Calculations on SiMe2(NMe2)2 adsorbed on fluorinated bixbyite Y2O3(111), with 3.1 bridging F per nm² (coverage 0.52 per nm², intact) with r2SCAN+rVV10 (remark: not checked against measurements) yield a binding energy to the surface (negative if bound) of -1.36 eV.

Calculations on HCl/PtSi(011) (b < a < c setting, Si-terminated) with 6.3 Cl/nm² preadsorbed (1.58 nm² cell) with rev-vdW-DF2 (remark: this method missed its lab check on clean surfaces) yield a ΔE_ads (negative for stable adsorption) of -0.16 eV and a coverage-induced change in adsorption energy from the clean surface (positive if weaker) of 0.08 eV.

With vdW-DF2, we obtain for AlMe2(OiPr) adsorbed on θ-TaN(0001), with a full layer of NH in the places of the next N (coverage 1.12 per nm², intact) (remark: not checked against measurements; an idealized termination; counts from the monomer, though the vapour can be largely dimers) a binding energy to the surface (negative if bound) of -0.67 eV.

Calculations on aniline adsorbed on Si(100)-(2×1), with one Br on each dimer atom (coverage 0.85 per nm², intact) with RPBE-D3//r2SCAN+rVV10 (remark: not checked against measurements) yield a binding energy to the surface (negative if bound) of -0.45 eV.

Calculations on SiH₄ adsorbed on (112)-oriented, Si-terminated tetragonal MoSi₂ after prior adsorption of 5.6 I atoms/nm² (1.24 nm² cell) with optB88-vdW//rev-vdW-DF2 (remark: the same calculation in rev-vdW-DF2 missed its lab check on clean surfaces; the surface itself rearranges; the search may have missed a lower arrangement of the layer) yield a ΔE_ads (negative for stable adsorption) of -0.30 eV and a coverage-induced change in adsorption energy from the clean surface (positive if weaker) of -0.03 eV.

Calculations on OH adsorbed on GaN(10-10), with one OH on each top Ga and one H on each top N (coverage 1.01 per nm², intact) with rev-vdW-DF2//r2SCAN+rVV10 (remark: not checked against measurements; at best metastable, as a reacted form is lower in r2SCAN+rVV10) yield a binding energy to the surface (negative if bound) of -0.62 eV.

Calculations on adsorbed RuF₅ on Ru(0001) with preadsorbed O at 9.8 atoms/nm² (1.02 nm² cell) with RPBE//rev-vdW-DF2 (remark: the same calculation in rev-vdW-DF2 missed its lab check on clean surfaces) yield a ΔE_ads (negative for stable adsorption) of -0.82 eV.

With RPBE//rev-vdW-DF2, we obtain for SiH3Cl adsorbed on Ni/Si-terminated NiSi(111) precovered with 1.9 (Cp) per nm² (1.54 nm² cell) (remark: the same calculation in rev-vdW-DF2 missed its lab check on clean surfaces; an adsorbed state may be short-lived) a ΔE_ads (negative for stable adsorption) of 0.21 eV.

Calculations on adsorbed MoO₂Cl₂ on the silicon-terminated (110) surface of Mo₃Si already bearing 7.4 CH₃ per square nanometer (1.35 nm² cell) with RPBE//rev-vdW-DF2 (remark: the same calculation in rev-vdW-DF2 missed its lab check on clean surfaces; the surface itself rearranges; the layer rearranges into a higher form than its reference, and a lower one may exist; the layer has a lower arrangement that the search missed) yield a ΔE_ads (negative for stable adsorption) of 1.69 eV.

With rev-vdW-DF2, we obtain for RhCl(PF₃)₂(ads) on Rh(100) (remark: this method missed its lab check; a bond is so stretched that an adsorbate may be little more than its pieces; some starts fell apart, so it may be short-lived) a ΔE_ads (negative for stable adsorption) of -3.95 eV and a formation energy relative to Rh(s), HCl(g), HF(g), PH₃(g) and H₂(g) of -6.63 eV.

Calculations on Si2Cl6 adsorbed on aminated monoclinic HfO2(001), with 3.8 bridging NH2 and 3.8 bridging OH per nm² (coverage 0.95 per nm², intact) with rev-vdW-DF2//r2SCAN+rVV10 (remark: not checked against measurements; the surface is metastable, as it has a lower form) yield a binding energy to the surface (negative if bound) of -1.31 eV.

Calculations on SiMe3(NMe2) adsorbed on 4H-SiC(000-1), with one H on each top C atom (coverage 1.02 per nm², intact) with RPBE-D3//r2SCAN+rVV10 (remark: not checked against measurements) yield a binding energy to the surface (negative if bound) of -0.59 eV.